According to LDA on r2SCAN+rVV10 geometries, a free-standing (001) film of 6 cation layers cut from monoclinic (P21/c) Hf0.5Zr0.5O2 (Hf and Zr in alternate planes, 2×1 cell, bare, doped with 1 Ba for Hf and 1 O vacancy per 53 Å² cell, dopants in the outermost cation layer at the face with the lower vacuum level before doping) (remark: not checked against measurements; includes a lasting rearrangement of the host) has a solution energy per Ba from rock-salt (B1) BaO, precipitating monoclinic HfO<sub>2</sub> of -2.140 eV per Ba and a doping-induced shift in the vacuum-level offset (high-E<sub>vac</sub> side minus low-E<sub>vac</sub> side, as assigned before doping) of 1.72 eV.